low-density a-InGaZnO₄ (ρ = 5.24 g/cm³), Ga atom (bonded to 4 O; 3.24 Å from the defect) at an O vacancy holding one H (charge +1; as H on metal; the missing O was bonded to 1 In and 2 Zn; nearest metals Zn at 1.8 Å, In at 2.2 Å, Zn at 2.9 Å, Ga at 3.1 Å and Ga at 3.2 Å) by HSE06 on r2SCAN geometries (remark: such values missed their lab check; a learned potential made the glass) → quadrupole coupling C_Q of ⁷¹Ga -13.6 MHz